Simulation summary

Mo2Y2C3 (C2/m) / r2SCAN meta-GGA / volume 14.8 Å3/atom
TbRb3I6 (C2) / r2SCAN+rVV10 / volume 51.0 Å3/atom
monoclinic lithium stannate (C2/c) / r2SCAN meta-GGA / volume 9.9 Å3/atom
HgTeO3 (mercury(II) tellurite) (P-1) / r2SCAN meta-GGA / volume 15.9 Å3/atom